transition-state theory on PBE0-D3(BJ) on r2SCAN+rVV10 geometries predicts that one N2 molecule in amorphous SiO2 (remark: not checked against measurements; a learned potential made the glass; uncertain by an order of magnitude or more) has a median log10 gas permeability over 5 cells (mol·m⁻¹·s⁻¹·Pa⁻¹, dilute limit, 25 °C) of -31.1, a median log10 gas permeability over 5 cells (mol·m⁻¹·s⁻¹·Pa⁻¹, dilute limit, 200 °C) of -25.2, a median log10 gas permeability over 5 cells (mol·m⁻¹·s⁻¹·Pa⁻¹, dilute limit, 400 °C) of -22.1 and a median log10 gas permeability over 5 cells (mol·m⁻¹·s⁻¹·Pa⁻¹, dilute limit, 900 °C) of -18.9.